Calculated properties

the gas-phase reaction GaF3 → GaF2 + F / CCSD(T)//PBE0-D3(BJ) (remark: not checked against measurements) / BDE_298: 506.8 kJ/mol
the gas-phase reaction Ga(SH)3 → Ga(SH)2 + SH / r²SCAN-D4//PBE0-D3(BJ) (remark: not checked against measurements) / BDE_298: 328.4 kJ/mol
gas-phase reaction Rh(CO)3(NO) → Rh(CO)3 + NO / CCSD(T)//PBE0-D3(BJ) (remark: not checked against measurements) / BDE_298: 164.1 kJ/mol
gas-phase reaction YBr3 → YBr2 + Br / CCSD(T)//PBE0-D3(BJ) (remark: not checked against measurements) / BDE_298: 450.8 kJ/mol
gas-phase reaction Cu(OH) → Cu + OH / r²SCAN-D4//PBE0-D3(BJ) (remark: not checked against measurements) / BDE_298: 314.4 kJ/mol
gas-phase reaction ZrCpMe3 → ZrCpMe2 + Me / ωB97M-V//PBE0-D3(BJ) (remark: not checked against measurements) / BDE_298: 304.2 kJ/mol / free energy change ΔG for the reaction at 298 K, 1 bar: 258 kJ/mol / free energy change ΔG for the reaction at 500 K, 1 bar: 227 kJ/mol / free energy change ΔG for the reaction at 700 K, 1 bar: 196 kJ/mol
gas-phase reaction Ir(acac)(C4H6) → Ir(acac) + butadiene, C4H6: butadiene, acac: acetylacetonato / ωB97M-V//PBE0-D3(BJ) (remark: not checked against measurements) / BDE_298: 399.7 kJ/mol / free energy change ΔG for the reaction at 298 K, 1 bar: 342 kJ/mol / free energy change ΔG for the reaction at 500 K, 1 bar: 301 kJ/mol / free energy change ΔG for the reaction at 700 K, 1 bar: 261 kJ/mol
gas-phase reaction Si3H8 → SiH2(SiH3) + SiH3 / r²SCAN-D4//PBE0-D3(BJ) / BDE_298: 290.9 kJ/mol